## In2Te5(I), Al interstitial
a hydrogen-like model (on r2SCAN+rVV10's band mass) results
remark: a hydrogen-like estimate
donor ionization energy ΔED from the conduction band edge: 0.01 eV

## Mg2ZnO3 in #164, C interstitial
r2SCAN, against HSE06's band edges results
donor ionization energy ΔED from the conduction band edge: 2.41 eV
acceptor level above the VBM: 3.97 eV
depth of the defect's deepest level from the nearer band edge: 2.41 eV

## Pb2SbI in #166, Cu interstitial
a hydrogen-like model (on r2SCAN+rVV10's band mass) results
remark: a hydrogen-like estimate
donor ionization energy ΔED from the conduction band edge: 0.00 eV
depth of the defect's deepest level from the nearer band edge: 0.00 eV

## ordered Ge0.5Si0.5O2 in #152, Zn interstitial
r2SCAN, against HSE06's band edges results
donor ionization energy ΔED from the conduction band edge: 2.44 eV
depth of the defect's deepest level from the nearer band edge: 2.44 eV

## orthorhombic BiTaO4, Ta-site Sb
r2SCAN, against HSE06's band edges results
donor ionization energy ΔED from the conduction band edge: 3.94 eV
acceptor level above the VBM: 3.76 eV
depth of the defect's deepest level from the nearer band edge: 0.70 eV

## MgBeSn2P4 in #82, Mg self-interstitial
r2SCAN, against HSE06's band edges results
donor ionization energy ΔED from the conduction band edge: 0.57 eV
depth of the defect's deepest level from the nearer band edge: 0.57 eV

## GeNb2O6 in C2/c, Hf on Nb's site
r2SCAN, against HSE06's band edges results
donor ionization energy ΔED from the conduction band edge: 1.92 eV
acceptor level above the VBM: 0.81 eV
depth of the defect's deepest level from the nearer band edge: 0.81 eV
defect-related photoluminescence (PL) peak energy: 1.14 eV
classical capture barrier: 0.38 eV

## LiNbO3-type ZnSnO3 in #161, Se interstitial
r2SCAN, against HSE06's band edges results
donor ionization energy ΔED from the conduction band edge: 0.27 eV
depth of the defect's deepest level from the nearer band edge: 0.76 eV